Task: estimate the DD-PBE0 on HSE06 geometries result for a pair made of Al incorporated on the La sublattice and Al incorporated on the La sublattice in hexagonal La<sub>2</sub>O<sub>3</sub> [P-3m1] (charge +1, spin 1/2, about C1 symmetry, nucleus: La with 7 O at 2.31 to 2.75 Å, 2.75 Å from the atom with the most spin) (remark: the isotropic part lacks core polarization).
Answer: isotropic part of the ¹³⁹La hyperfine tensor -11.6 MHz and ¹³⁹La dipolar hyperfine term A<sub>dip</sub> (A∥ = A<sub>iso</sub> + 2A_dip) 20.3 MHz